Computed values

Within r²SCAN on HSE06 geometries, the vacancy–fluorine complex (V<sub>Si</sub>–F<sub>i</sub>) in diamond cubic silicon (charge 0, spin 1/2, about Cs symmetry, nucleus: Si with 4 Si at 2.35 to 2.36 Å, 3.74 Å from the atom with the most spin, mean of 2 alike) (remark: the isotropic part lacks core polarization) is found to have an isotropic hyperfine constant a(²⁹Si) of -33.8 MHz and a silicon-29 dipolar hyperfine coupling constant (A∥ − A<sub>iso</sub>)/2 of -3.79 MHz.
Within HSE06, Cu on Si's site in 4H-SiC (space group P63mc) (4H polytype, charge 0, spin 3/2, on the hexagonal site of Si, about C3v symmetry, nucleus: Si with 4 C at 1.86 to 1.90 Å, 3.1 Å from the atom with the most spin, mean of 3 alike) (remark: the isotropic part lacks core polarization) is found to have an isotropic hyperfine constant a(²⁹Si) of 4.54 MHz and a silicon-29 dipolar hyperfine coupling constant (A∥ − A<sub>iso</sub>)/2 of -0.57 MHz.